Computed values

compound	symmetry	system	theory	result
GeSn<sub>4</sub>S<sub>2</sub>Te<sub>3</sub>	No. 107	-	PBEsol	enthalpy of formation -0.27 eV per atom
ScInN<sub>2</sub>	No. 166	biaxially strained by +2% in the (10-10) plane	PBE	(10-10) out-of-plane strain -1.146 %